{"formula": "RuF₂* dissociation to RuF* + F* over the Ru/Si-terminated CsCl-type RuSi(110) slab", "xc": "optB88-vdW//rev-vdW-DF2", "remark": "the same calculation in rev-vdW-DF2 missed its lab check", "activation barrier from the adsorbed reactant [eV]": 0.36}
{"formula": "gaseous AlMe2(acac)", "case": "name: (acetylacetonato)dimethylaluminium", "xc": "ωB97M-V//ωB97X-D3(BJ)", "C 2p share of the extra electron's orbital in the relaxed anion [%]": 65, "O 2p share of the extra electron's orbital in the relaxed anion [%]": 21, "H 1s share of the extra electron's orbital in the relaxed anion [%]": 9, "share of the extra electron's orbital in the relaxed anion that lies outside the free atoms' occupied shells [%]": 5, "root-mean-square radius of the extra electron's orbital in the relaxed anion [Å]": 2.1}